According to HSE06, fluorine incorporated in place of oxygen in an amorphous In-Ga-O network (In-to-Ga ratio of 3 to 1) (4-site average, defect anion coordination 3 In + 1 Ga, E_F = E_C, chemical potentials from ½F2 and ½O2) (remark: a learned potential made the glass; not checked against measurements; some sites trap no further electrons) has a formation energy (charge +1) of -1.01 eV.
At the RPBE//rev-vdW-DF2 level, CH3CH2CH2 adsorbed on Ni/Si-terminated NiSi(010) (axes b < a < c) (remark: the same calculation in rev-vdW-DF2 missed its lab check) shows a formation energy (against CH4(g) and H2(g)) of 1.92 eV.